First-principles data

compound  case  theory  remark  log10[uptake rate on Mo(110) / uptake rate on SiO2] at 250 °C  log10[uptake rate on Mo(110) / uptake rate on SiO2] at 400 °C
bare Mo(110) versus amorphous SiO2 with 4.1 OH per nm²  initial uptake of MoO2Cl2 after the inhibitor benzotriazole (100 Pa; a layer with a one-molecule gap in each cell wherever it stays), precursor at 10 Pa  transition-state theory on optB88-vdW//r2SCAN+rVV10 (no better than guessing on published processes)  r2SCAN+rVV10 missed its lab check on sticking probabilities; first steps on ideal surfaces, not a film's selectivity; one patch of a glass that a learned potential made; the slab has a lower form; this approach missed its lab check on selectivity; uptake on Mo(110) may be too high; uptake on SiO2 may be too low  6.0  5.6